{"compound": "self-diffusion along a symmetrical (20-21)[1-210] tilt grain boundary in hexagonal close-packed ruthenium", "method": "r2SCAN meta-GGA", "remark": "this method missed its lab check", "diffusion barrier of the Ru vacancy along [1-210] [eV]": 1.09, "diffusion barrier of the Ru vacancy along [10-1-4] [eV]": 2.36, "activation energy for Ru self-interstitial migration along [1-210] [eV]": 0.23}